Calculated properties

clinopyroxene magnesium metagermanate (C2/c), (001) face, 5.1 Å thick | HSE06@PBE | electron affinity (EA): 3.15 eV
LaBiAl2O6 (I-42m), (100) face, 5.4 Å thick | LDA | electron affinity (EA): 2.21 eV
diamond-cubic germanium, (111) face, H-passivated thin film, t = 16.6 Å | r2SCAN | electron affinity (EA): 4.11 eV
PbSi5C6 (P31m), (10-10) face, 9.6 Å thick | PBE | electron affinity (EA): 4.33 eV
Sc2Sb2SeTe5 (Cm), (010) surface, 8.0 Å film | PBE | electron affinity (EA): 4.44 eV
SnGeO4 (Cmmm), (100) face, 6.5 Å thick | PBE | electron affinity (EA): 7.06 eV
wurtzite MgO (P63mc), (11-20) surface, 8.3 Å film | PBEsol | electron affinity (EA): 2.58 eV [experiment: MgO (Fm-3m): electron affinity 0.85 eV]
3R-molybdenum diselenide (R3m), sheet, layer number N = 1 | optB88-vdW | electron affinity (EA): 4.02 eV